DFT results

Au₂Cu (Cmmm) by LAK (remark: doubtful: it includes the strain energy of another functional's geometry) -> energy relative to the I4/mmm ordering 29.62 meV per atom
In₄GaP₃As₂ (Imm2) by DFT (LDA) -> volume per atom 25 Å^3/atom
Hf₃Mn₂Pd (P4/mmm), (110) plane strained biaxially by -1% by SCAN+rVV10 -> electronic density of states near the Fermi level (within about 0.2 eV) 0.272 states/eV per atom
NbAlN (P4/nmm) by DFT (r2SCAN) -> calculated density 6.061 g/cc, mean distance to the closest neighbouring atom 2.210 Å, cell length a 3.055 Å, lattice parameter c 7.862 Å, avg. 1NN shell distance (Al site) 2.218 Å
ordered Hg₀.₅Zn₀.₅Te (P3m1) by PET-OMat-S (machine-learned potential) -> volume per atom 33 Å^3/atom
Pt₇Ni₂ (P3̄1m), ferromagnetic (112̄0) sheets with alternating magnetization by DFT (r2SCAN) (remark: doubtful: it includes the strain energy of another functional's geometry) -> total energy relative to the FM-initialised calculation 9.35 meV per Ni atom
W₆Mo₃Cr₃C₇N₅ (P1) by hybrid DFT (HSE06) -> volume per atom 10 Å^3/atom
ZrS2, sheet by DFT (PBEsol) -> valence band maximum below the vacuum level 6.4 eV
Au₃In₄Sn (P4mm) by PET-OMat-S (machine-learned potential) -> E_form -0.1 eV per atom
Ir₂Co₇Ni (P3m1), under an applied pressure of 5 GPa by DFT (PBEsol) -> net magnetization 1.2 μB per atom
Hf₂RuPt₃Si₄ (P4̄m2), under an applied pressure of 15 GPa by PET-OMat-S (machine-learned potential) -> volume per atom 15 Å^3/atom
PbZn₂SnSe₄ (Pmmm) by DFT (PBEsol) -> calculated band gap 0.0 eV
GeH₄ (C2/c), under an applied pressure of 2 GPa by r2SCAN-L -> harmonic mean of the directional hole effective masses 0.913 mₑ
TiNbNiSi₃ (Amm2) by hybrid DFT (HSE06) -> electronic density of states near the Fermi level (within about 0.2 eV) 0.394 states/eV per atom
Ca₈Co (Fm3̄m), uniaxial strain ε = +1.5% along [110] by r2SCAN+rVV10 (remark: doubtful) -> electronic density of states near the Fermi level (within about 0.2 eV) 0.756 states/eV per atom
Ti₆AgAu (Pm3̄) by PET-MAD-S 1.6 (machine-learned potential) -> E_form -0.2 eV per atom